Sr3Au3Al (C2/m) | r²SCAN | N(E_F) with SOC: 0.60 per eV per atom
monoclinic sodium hexafluoroferrate | r²SCAN+U | elastic modulus c46: -1.5 GPa
Ba3Sr3Ga4 (Amm2) | r²SCAN | free-carrier plasma frequency: 1.47 eV | RMS Fermi velocity: 2.26 ×10⁵ m/s | ρλ: 56.4 ×10⁻¹⁶ Ω m² | minimum unscreened plasma frequency: 1.43 eV | plasma frequency along the direction where it is highest: 1.53 eV | ρλ product along the best axis: 54.0 ×10⁻¹⁶ Ω m²
Sc2S3 (Fddd) | r²SCAN | E(VB) − E(VB−1): 0.00 eV
NbVRh (Imma) | r²SCAN | absorptive part ε_2 of the interband dielectric function averaged from 800 to 2500 nm: 55
CrP4O12 (P-1) | r²SCAN+U | elastic modulus c24: 6.1 GPa | elastic modulus c25: 3.7 GPa | elastic modulus c26: -17.6 GPa | elastic modulus c34: -1.3 GPa | elastic modulus c35: -16.4 GPa | elastic modulus c36: -11.2 GPa
NaTlPb2I6 (R3) | r²SCAN+rVV10 | minimum Na–I interatomic distance: 3.18 angstrom | minimum Pb–I interatomic distance: 3.18 angstrom | minimum Tl–I interatomic distance: 3.39 angstrom
Y2Ti2O5Te2 (I4/mmm) | HSE | computed bandgap: 0.00 eV
Ni2Cu2Ga (C2/m) | r²SCAN | shear modulus G: 53.9 GPa | modulus of elasticity in tension: 147 GPa | lateral contraction ratio ν: 0.36 | mass density: 9.15 g/cm³ | B: 181 GPa | universal anisotropy: 3.3
Ca2HfMoO6 (P21/c) | r²SCAN+U | Hf 5d orbital occupancy per atom: 1.8 | occupied Hf 5d band center relative to the valence band maximum: -4.55 eV | Mo 4d orbital occupancy per atom: 3.7 | occupied Mo 4d band center relative to the valence band maximum: -3.91 eV | O 2p orbital occupancy per atom: 5.1 | occupied O 2p band center relative to the valence band maximum: -3.59 eV
Sr3Ir8B6 (Fmmm) | r²SCAN | real part of the dielectric constant at a wavelength of 633 nm: 6.4 | ε_2 at 633 nm: 19
C12H11N2O8V (P21/m) | r²SCAN+rVV10 | mean atomic volume: 9.8 Å3/atom
Y2Sc5Ni3 (Cmc21) | r²SCAN | ΔE_f: -0.24 eV/atom
CsRbHfBr6 (P-31c) | r²SCAN+rVV10 | principal component of the electric field gradient at the cesium site: 4.56 ×10²¹ V/m² | EFG asymmetry (Cs): 0.00 | modulus of the cesium nuclear quadrupole coupling e²Qq/h: 0.378 MHz | highest Cs NQR frequency: 0.081 MHz | principal component of the electric field gradient at the rubidium site: 2.23 ×10²¹ V/m² | EFG asymmetry (Rb): 0.00
RbKOs2O8 (I-4m2) | r²SCAN | magnetic polarization J: 0.096 T
PbSe3 (Pnma) | r²SCAN+rVV10 | interband ε_2 at 3 eV: 11 | interband ε_2 at 5 eV: 8.2